the reaction Ru(s) + Al(CH3)3(g) → RuAl(s) + 3/4 C(s) + 9/4 CH4(g) was studied in r²SCAN+rVV10//rev-vdW-DF2 (remark: this method missed its lab check, putting depositions too far uphill), where its electronic reaction energy equals -2.71 eV, its reaction free energy with each gas at 1 bar (200 °C) equals -3.04 eV, its reaction free energy with each gas at 1 bar (300 °C) equals -3.11 eV and its reaction free energy with each gas at 1 bar (400 °C) equals -3.17 eV.